[r²SCAN] Fe2Co3Ge in P-3m1, (01-12)-oriented surface: workfunction = 4.79 eV
[r²SCAN] CaZr2Ir2 in I4/mmm, (105)-oriented surface: workfunction = 3.21 eV
[r²SCAN] Pb3Sn in P-4m2, (100)-oriented surface: workfunction = 4.05 eV
[r²SCAN] Y2Mo3Si4 in P21/c, (110)-oriented surface: workfunction = 2.81 eV
[r2SCAN+rVV10] hexagonal tantalum disilicide, (11-21)-oriented surface: workfunction = 4.46 eV [expt.: TaSi2 (P6222): work function = 4.71 eV (298 K)]
[r²SCAN] Y4Ni2GaGe4 in C2/m, (311)-oriented surface, nonmagnetic calculation: workfunction = 3.73 eV
[r²SCAN] Nb2InC MAX phase in P63/mmc, (10-10) surface: workfunction = 4.02 eV
[r²SCAN] Sc5CN4 in I4/m, (310) surface: workfunction = 4.18 eV
[r²SCAN] BaHg in Pm-3m, (221)-oriented surface: workfunction = 2.42 eV
[r²SCAN] BaRh2Ga2 in I4/mmm, (001) surface: workfunction = 1.69 eV
[r²SCAN] Y3Zr2N4 in C2/m, (201)-oriented surface: workfunction = 2.80 eV
[r²SCAN] Sr3Ge2N2 in P21/m, (30-1)-oriented surface: workfunction = 2.89 eV
[r²SCAN] D023 hafnium trialuminide, (112)-oriented surface: workfunction = 4.24 eV
[r²SCAN] Hf4AlP in P4/mcc, (101)-oriented surface: workfunction = 3.56 eV
[r²SCAN] Ni2Si3 in P63/mmc, (20-25)-oriented surface, nonmagnetic calculation: workfunction = 4.56 eV
[PBEsol] YCrB4 in Pbam, (110) surface: workfunction = 3.69 eV